Calculated properties

r²SCAN with HSE06's shift run on glassy Si0.8Ca0.2O1.8 (remark: a learned potential made the glass) finished: calculated E_Tauc = 6.842 eV, refractive index at 633 nm = 1.528
r²SCAN with HSE06's shift run on glassy Ta0.65Zr0.29La0.06O2.295 (remark: a learned potential made the glass) finished: calculated E_Tauc = 4.746 eV, refractive index at 633 nm = 2.120